Task: estimate the DFT-r2SCAN result for a Ca-on-K substitution in K2B2ZrO6 (space group R-3m) (1 out of 8).
Answer: net magnetic moment of the simulation cell (spin only) 1 μB and maximum atom-resolved spin moment 0.386 μB

Q: What does OFR2 give for a neutral La-on-Zr antisite in La2ZrTiO7 (space group Imma) (44-atom cell)?
A: The net magnetic moment of the simulation cell (spin only) is 1 μB and the maximum atom-resolved spin moment is 0.176 μB.

Q: What does DFT-HSE06 give for a neutral As vacancy (site 1 of 4) in Ga4BAs4Sb (space group R3m) (40-site supercell) (remark: doubtful)?
A: The net magnetic moment of the simulation cell (spin only) is 0.000 μB and the maximum atom-resolved spin moment is 0.000 μB.

Task: estimate the DFT-PBEsol result for a Cr-on-Lu substitution in M'-LuTaO4 (1 out of 4).
Answer: net magnetic moment of the simulation cell (spin only) 3 μB

Task: estimate the DFT-PBEsol result for a neutral Cu interstitial in ScAgP2O7 (space group C2) (33-site supercell) (remark: doubtful).
Answer: net magnetic moment of the simulation cell (spin only) 0.303 μB and maximum atom-resolved spin moment 0.037 μB

Q: What does DFT-PBEsol give for a Fe-on-Cu substitution in Cu2ZnSnSe4 (space group I-42m) (1 out of 10) (remark: doubtful: the moment doesn't fit the electron count, so bands are partly filled on this k-mesh)?
A: The net magnetic moment of the simulation cell (spin only) is 3.37 μB and the maximum atom-resolved spin moment is 2.833 μB.

Q: What does DFT-PBEsol give for a neutral Ag vacancy in CoAgAl2 (space group Fm-3m) (32-atom cell) (remark: doubtful: two programs disagree under PBEsol)?
A: The net magnetic moment of the simulation cell (spin only) is 0.180 μB.

Q: What does HSE12 give for Fe substituting for V (site 2 of 3) in NbV3O8 (space group Cm) (16.7% Fe)?
A: The net magnetic moment of the simulation cell (spin only) is 9 μB and the maximum atom-resolved spin moment is 3.426 μB.

Task: estimate the DFT-r2SCAN result for P substituting for O in AgBO2 (space group I-42d) (1 in 16).
Answer: net magnetic moment of the simulation cell (spin only) 1 μB and maximum atom-resolved spin moment 0.153 μB

Q: What does DFT-HSE06 give for Bi substituting for Te in SrAgTeF (space group P4/nmm) (1 in 8) (remark: doubtful)?
A: The net magnetic moment of the simulation cell (spin only) is 1 μB.

Task: estimate the SCAN+rVV10 result for a neutral Br vacancy (6-fold site) in K4GaBr5 (space group I4) (30-site supercell).
Answer: net magnetic moment of the simulation cell (spin only) 1 μB and maximum atom-resolved spin moment 0.168 μB

Task: estimate the DFT-PBEsol result for a Cl-on-O substitution (site 1 of 7) in alpha-Na2Cr2O7 (1 out of 28) (remark: doubtful: it relaxed to a cell whose proportions differ from the given one's by over 8%).
Answer: net magnetic moment of the simulation cell (spin only) 1 μB and maximum atom-resolved spin moment 0.653 μB

Q: What does DFT-r2SCAN give for a neutral Se vacancy in KCrSeTe (space group R3m) (28-atom cell)?
A: The net magnetic moment of the simulation cell (spin only) is 23 μB and the maximum atom-resolved spin moment is 3.549 μB.

Task: estimate the DFT-r2SCAN result for an Ir-on-Sn substitution in ilmenite-type CaSnO3 (1 out of 8).
Answer: net magnetic moment of the simulation cell (spin only) 1 μB

Task: estimate the DFT-r2SCAN result for a Se-on-Br substitution (site 1 of 4) in CsTlBr4 (space group P212121) (doped with 6.25% selenium) (remark: doubtful).
Answer: net magnetic moment of the simulation cell (spin only) 0.333 μB and maximum atom-resolved spin moment 0.178 μB

Q: What does PBEsol+SOC give for a Pt-on-Al substitution in chalcopyrite CuAlS2 (space group I-42d) (1 out of 8) (remark: doubtful)?
A: The net magnetic moment of the simulation cell (spin only) is 1.005 μB.

Q: What does DFT-r2SCAN give for a Pb-on-Al substitution (site 1 of 2) in Ga2Al3N5 (space group I-4m2) (1 out of 15)?
A: The net magnetic moment of the simulation cell (spin only) is 1 μB and the maximum atom-resolved spin moment is 0.171 μB.

Q: What does DFT-HSE06 give for a Zn-on-Tl substitution in Tl2TeS3 (space group Pnma) (1 out of 8) (remark: doubtful: the k-mesh, or the interpolation on it, may be too coarse)?
A: The net magnetic moment of the simulation cell (spin only) is 0.000 μB and the maximum atom-resolved spin moment is 0.000 μB.

Task: estimate the mTASK result for a Bi-on-Te substitution (site 1 of 3) in Sr6SeTe5 (space group C2/m) (1 out of 15).
Answer: net magnetic moment of the simulation cell (spin only) 0.986 μB and maximum atom-resolved spin moment 0.374 μB

Q: What does Hartree-Fock give for a neutral Nb vacancy in Cu3NbS2Te2 (space group Cmm2) (32-site supercell)?
A: The net magnetic moment of the simulation cell (spin only) is 3 μB and the maximum atom-resolved spin moment is 0.604 μB.

Task: estimate the BEEF-vdW result for a Ge-on-P substitution (site 2 of 2) in MgCu2P2O8 (space group P1) (1 out of 8).
Answer: net magnetic moment of the simulation cell (spin only) 1 μB and maximum atom-resolved spin moment 0.624 μB

Q: What does AK13 give for a W-on-Lu substitution in zircon LuVO4 (doped with 25% tungsten)?
A: The net magnetic moment of the simulation cell (spin only) is 2.999 μB and the maximum atom-resolved spin moment is 1.856 μB.

Q: What does DFT-PBEsol give for a neutral Se vacancy (4-fold site) in In2Se5 (space group I4/m) (28-site supercell) (remark: doubtful: the moment doesn't fit the electron count, so bands are partly filled on this k-mesh)?
A: The net magnetic moment of the simulation cell (spin only) is 0.811 μB and the maximum atom-resolved spin moment is 0.080 μB.

Q: What does DFT-r2SCAN give for a Cl-on-S substitution (site 7 of 7) in Mg3Pb5S7Se (space group Cm) (1 out of 21) (remark: doubtful)?
A: The net magnetic moment of the simulation cell (spin only) is 0.299 μB and the maximum atom-resolved spin moment is 0.010 μB.

Q: What does RS-DDH give for a Ge-on-P substitution (site 1 of 3) in AlB4P3As2 (space group R3m) (1 out of 12) (remark: doubtful)?
A: The net magnetic moment of the simulation cell (spin only) is 0.000 μB and the maximum atom-resolved spin moment is 0.000 μB.

Q: What does r2SCAN+D3(BJ) give for a Rh-on-vanadium substitution in shcherbinaite (V2O5) (1 out of 8)?
A: The net magnetic moment of the simulation cell (spin only) is 2 μB and the maximum atom-resolved spin moment is 0.869 μB.

Q: What does DFT-PBEsol give for a neutral F vacancy (site 1 of 6) in a sheet of CaSb2F12 (30-site supercell)?
A: The net magnetic moment of the simulation cell (spin only) is 1 μB and the maximum atom-resolved spin moment is 0.144 μB.

Task: estimate the AM05 result for a P-on-O substitution (site 1 of 4) in La2TaNbO8 (space group P2) (doped with 12.5% phosphorus).
Answer: net magnetic moment of the simulation cell (spin only) 1 μB and maximum atom-resolved spin moment 0.345 μB

Q: What does rVV10 give for a neutral As vacancy (4-fold site) in FeAs2O (space group Pmc21) (32-site supercell) (remark: doubtful: the moment doesn't fit the electron count, so bands are partly filled on this k-mesh)?
A: The net magnetic moment of the simulation cell (spin only) is 0.535 μB and the maximum atom-resolved spin moment is 2.935 μB.

Q: What does r2SCAN+rVV10 give for neutral interstitial Fe in RbFeS2O8 (space group P-3) (36-site supercell) (remark: not the ground state)?
A: The net magnetic moment of the simulation cell (spin only) is 17 μB.

Q: What does AM05 give for a Pb-on-Bi substitution (site 2 of 2) in Bi2O2ClBr (space group P4mm) (1 out of 8)?
A: The net magnetic moment of the simulation cell (spin only) is 0.930 μB and the maximum atom-resolved spin moment is 0.120 μB.

Q: What does MS-PBEl give for Si substituting for B in MnB2GeO6 (space group R-3) (1 in 8)?
A: The net magnetic moment of the simulation cell (spin only) is 19 μB and the maximum atom-resolved spin moment is 4.581 μB.